{"formula": "tetragonal NbCo3 intermetallic", "sg": "I4/mmm, No. 139", "expt.": "NbCo3 (C15, Fd-3m): saturation moment per atom 0.128 μB", "xc": "optPBE-vdW", "net moment [μB per atom]": 0.43}